{"compound": "MgB₂SeS₃", "space_group": "#8", "system": "+1.5% biaxial strain in the (100) plane", "method": "r2SCAN meta-GGA", "average volume per atom [Å³ per atom]": 19}
{"compound": "CaYCuAg intermetallic", "space_group": "#216", "method": "DFT-LDA", "average volume per atom [Å³ per atom]": 21}
{"compound": "LaPdCu₄ intermetallic", "space_group": "#65", "method": "r2SCAN meta-GGA", "average volume per atom [Å³ per atom]": 16}
{"compound": "α-CO", "system": "at 1.5 GPa", "method": "vdW-DF3-opt2", "average volume per atom [Å³ per atom]": 17}
{"compound": "ordered Cd₀.₇₅Zn₀.₂₅Se", "space_group": "#215", "system": "at 10 GPa", "method": "GGA-PBEsol", "average volume per atom [Å³ per atom]": 23}
{"compound": "ReSn₄ intermetallic", "space_group": "#139", "method": "HSE12s", "average volume per atom [Å³ per atom]": 25}
{"compound": "SnInSeS", "space_group": "#160", "method": "GGA-PBEsol", "average volume per atom [Å³ per atom]": 24}
{"compound": "magnesium zinc oxide (Mg₄Zn₃O₇)", "space_group": "#139", "method": "GGA-PBEsol", "average volume per atom [Å³ per atom]": 10}
{"compound": "Li₂PtSn intermetallic", "space_group": "#216", "method": "AM05", "average volume per atom [Å³ per atom]": 15}
{"compound": "magnesium cadmium selenide (MgCd₂Se₃)", "space_group": "#9", "method": "HSE06 hybrid DFT", "average volume per atom [Å³ per atom]": 28}
{"compound": "N2H8AtCl", "space_group": "F-43m", "method": "rVV10", "average volume per atom [Å³ per atom]": 12}
{"compound": "Ta₂CrIr intermetallic", "space_group": "#123", "system": "at 4 GPa", "method": "DFT-LDA", "average volume per atom [Å³ per atom]": 15}
{"compound": "ordered GeS₀.₄Se₀.₆", "space_group": "#166", "method": "HSE06 hybrid DFT", "average volume per atom [Å³ per atom]": 21}
{"compound": "Ag₂HgSnSTe₃", "space_group": "#8", "method": "GGA-PBEsol", "average volume per atom [Å³ per atom]": 30}
{"compound": "BaGeO", "space_group": "#166", "method": "HSE12s", "average volume per atom [Å³ per atom]": 27}
{"compound": "ordered Cd₀.₅Zn₀.₅Se", "space_group": "#115", "system": "-1% biaxial strain in the (001) plane", "method": "Stillinger-Weber (force field)", "average volume per atom [Å³ per atom]": 25}